## wurtzite GaN [P63mc], Fe on Ga's site, neutral, 5 unpaired electrons
GGA-PBEsol results
radial distance R of the 4 nearest N atoms from Fe: 1.96 Å
radial force constant k_r between Fe and each of its 4 nearest N neighbours: 7.7 eV/Å²

## wurtzite aluminum nitride, iron atom occupying an aluminum lattice site (Fe_{Al}), charge-neutral, N↑ − N↓ = 5
GGA-PBEsol results
radial distance R of the 3 nearest N atoms from Fe: 1.95 Å
radial force constant k_r between Fe and each of its 3 nearest N neighbours: 8.3 eV/Å²
interatomic distance r(Fe–N) to the 4th closest N atom: 1.96 Å
spring constant along the line from iron to the 4th closest nitrogen atom: 7.2 eV/Å²